Simulation summary

formula  theory  remark  smallest bond length between Zn of the adsorbate and Ni of the surface [Å]  r(Zn–C) within the adsorbate [Å]  d_C–C of the adsorbed species [Å]
Zn(C₂H₅)₂ on Ni(111)  rev-vdW-DF2  some starts fell apart, so it may be short-lived  2.44  2.03  1.53